DFT results

Sr2Pd6AuSb (space group C2/m) by r²SCAN → field gradient Vzz (Au) -37.5 ×10²¹ V/m², field gradient's asymmetry (Au) 0.23